First-principles data

At the DFT-r2SCAN level, the $\mathrm{H_{i}}$-$\mathrm{V_{Se}}$ complex in zincblende zinc selenide (space group F-43m, #216) (charge +1, C2v symmetry, local vibrational mode: the highest of 3, an asymmetric Zn-H-Zn stretch) shows a share of the mode's kinetic energy (on the defect's H) of 1 and an angle of the motion from a ⟨110⟩ direction (for the defect's H) of 0 degrees.
According to r2SCAN+rVV10, the band of the Ge-H stretch of GeH bonded to three Si (one mode per cell) at the reacting site after the step SiH3CH3(g) → SiH2CH3* + H* (at neighbouring atoms of two dimers in one row (bare Ge and bare Ge)) on clean 2×1-reconstructed Si(001) surface (cell area 2.4 nm²) (remark: not checked against measurements; this method's intensities are noisy on Si and Ge, and weak ones by twofold or more; the product may have lower forms) has an infrared intensity (per cell, field normal to the surface) of 19 km/mol.
According to transition-state theory on optB88-vdW//r2SCAN+rVV10, MoCl5 adsorbed on a full inhibitor layer of benzoic acid (bound by PhCOOH + NH2* → C7H5O2* + NH3; 4.3 per nm²), less one molecule per cell, on NH$_2$/NH-terminated amorphous Si$_3$N$_4$ (4.3 NH$_2$/nm², 4.3 NH/nm²) (1.16 nm² slab cell, gas phase at 10 Pa) (remark: not checked against measurements; one patch of a glass that a learned potential made; the slab has a lower form; with estimated vibrations) has a log10 of the equilibrium fractional coverage by the intact molecule, ignoring reactions (400 °C) of -7.2.
According to r2SCAN + T-matrix and Boltzmann transport, H on O's site in beta-Ga2O3 (space group C2/m) (threefold (two tetrahedral Ga neighbors) O site, charge +1, no free-carrier scattering, 1e20 defects/cm³) (remark: this method missed its lab check on dopants that give free carriers; the defect's scattering is probably a little low; the longest shear waves are probably too slow) has a mean phonon-defect scattering rate from the force-constant change alone (1 THz) of 0.18 ns⁻¹.
At the ωB97M(2)//PBE0-D3(BJ) level, the gas-phase reaction Ti(NEt2)4 → Ti(NEt2)3 + NEt2 (remark: not checked against measurements) shows a bond dissociation enthalpy at 298 K of 335.4 kJ/mol.
At the RPBE//rev-vdW-DF2 level, adsorbed NH$_2$ on the silicon-terminated (210) surface of HfSi (indexed with b < c < a) (remark: the same calculation in rev-vdW-DF2 missed its lab check) shows a formation energy (against NH3(g) and H2(g)) of -0.30 eV.
At the r2SCAN+rVV10 level, a freestanding Hf$_{0.5}$Zr$_{0.5}$O$_2$ membrane with (101) faces and 3 cation layers, derived from the monoclinic P21/c polymorph (alternating Hf and Zr planes, bare surfaces) (remark: not checked against measurements; the film left that phase as it relaxed, and what it became depends on the search) shows an effective coordination number in cation layer 1 (counted from the face with the higher vacuum level) of 4.5, an effective coordination number in cation layer 2 (counted from the face with the higher vacuum level) of 5.0 and an effective coordination number in cation layer 3 (counted from the face with the higher vacuum level) of 4.6.
According to optB88-vdW//rev-vdW-DF2, the reaction SiClOC(CH3)(CHC(CH3)(O))* → acac* + SiCl* on Sc/Si-terminated ScSi(010) (axes c < a < b) (acac: acetylacetonate) (remark: not checked against measurements; the program warned about an electronic state; a bond is so stretched that an adsorbate may be little more than its pieces) has a reaction energy (each species adsorbed separately) of -0.54 eV.
At the RPBE//rev-vdW-DF2 level, AlH(Me-amd) adsorbed on Rh(111) (Me-amd: N,N'-dimethylacetamidinate) (remark: the same calculation in rev-vdW-DF2 missed its lab check) shows a formation energy (against Al(s), CH4(g), NH3(g) and H2(g)) of 2.68 eV.
At the DD-r2SCAN level, Ga on Si's site next to interstitial H in α-quartz SiO2 (space group P3221) (net spin 1 μB at charge +1 and 0 μB at charge 0) (remark: such values missed their lab check) shows a relaxation energy (charge +1, from the geometry of charge 0) of 1.50 eV, a Huang Rhys factor (charge +1, from the geometry of charge 0) of 33, an effective phonon energy (charge +1, along the +1/0 configuration coordinate) of 39 meV, a relaxation energy (charge 0, from the geometry of charge +1) of 1.77 eV, a Huang Rhys factor (charge 0, from the geometry of charge +1) of 32 and an effective phonon energy (charge 0, along the +1/0 configuration coordinate) of 49 meV.
According to r2SCAN+rVV10//rev-vdW-DF2, the reaction CH$_2$N(C)CHC* → CH$_2$NC* + CHC* on Ni-terminated δ-Ni$_2$Si(100) (axes b < a < c) (remark: the same calculation in rev-vdW-DF2 missed its lab check) has an activation barrier from the adsorbed reactant of 0.60 eV.
According to HSE06 + Boltzmann transport with a constant relaxation time, γ-platinum dibismuthide (r²SCAN geometry) (remark: the same calculation in r2SCAN missed its lab check on Hall coefficients for a constant mean free path; without dispersion, so weakly bound layers or chains may lie too far apart) has an ordinary weak-field Hall coefficient at 295 K (negative if electron-like) (field along a) of 2.51 ×10⁻¹⁰ m³/C, an ordinary weak-field Hall coefficient at 295 K (negative if electron-like) (field along c) of 6.49 ×10⁻¹⁰ m³/C and an ordinary weak-field Hall coefficient at 295 K (negative if electron-like) (averaged over directions) of 3.83 ×10⁻¹⁰ m³/C.
According to DFT-HSE06, the $\mathrm{V_{O}}$-$\mathrm{Nb_{Hf}}$ complex in monoclinic hafnium oxide (O site, CN = 3 (Hf), d$_{avg}$ = 2.08 Å, M = 0 μB (q = +3), 1 μB (q = +2)) (remark: the pair isn't bound at some charges; the host also self-traps holes; such energies were too low in their lab check) has a vertical emission energy if radiative (hole capture at charge +2) of 1.97 eV and a vertical photoionization energy (hole release from charge +3) of 4.18 eV.
According to optB88-vdW//rev-vdW-DF2, the reaction BH2N(C(CH3)(NCH(CH3)2))(CH(CH3)2)* → iPr-amd* + BH2* on Cu(111) (iPr-amd: N,N'-diisopropylacetamidinate) (remark: not checked against measurements) has a reaction energy (each species adsorbed separately) of 1.09 eV.
According to HSE06+rVV10 on r2SCAN+rVV10 geometries, single Ni atom on freestanding 1H-MoS$_2$ monolayer with two adjacent S column vacancies (four S atoms missing) (remark: not checked against measurements) has a barrier to pass through the sheet from where it lands of 1.59 eV.
According to RPBE, Ta-doped Σ5 (210)[001] symmetric tilt grain boundary of bcc Mo (solute coverage of one atom per 0.89 nm²) (remark: only its sign in r2SCAN was checked against measurements) has a Rice-Wang change in the work of separation per solute atom (negative if embrittling) (solute left where the cleavage finds it) of 0.17 eV.